Calculated properties

Within DFT-r2SCAN, a neutral zinc antisite on the magnesium site (Zn_Mg) in MgZn2S3 (magnesium zinc sulfide) (space group #119) (vs. pure elements, 30 atoms/cell) is found to have a ΔEf of 1.31 eV.
Within DFT (LDA), a neutral antimony antisite on the ruthenium site (Sb_Ru) in HfRuSb (hafnium ruthenium antimonide) (space group #216) (vs. pure elements, 24 atoms/cell) (remark: doubtful: it includes the strain energy of another functional's geometry) is found to have a ΔEf of 0.38 eV.
A neutral manganese antisite on the silicon site (Mn_Si) in CeMnSi (cerium manganese silicide) (space group #129) (vs. pure elements, 24 atoms/cell) was studied in DFT-HSE06 (remark: doubtful: it includes the strain energy of another functional's geometry), where its ΔEf equals 4.39 eV.
Within PET-OMat-S (machine-learned potential), a neutral ruthenium antisite on the molybdenum site (Ru_Mo) (next to 8 Mo) in Mo-Ru compound Mo8Ru (space group #139) (27-site supercell, μ_Ru at the Ru-rich limit) is found to have a ΔEf of 0.68 eV.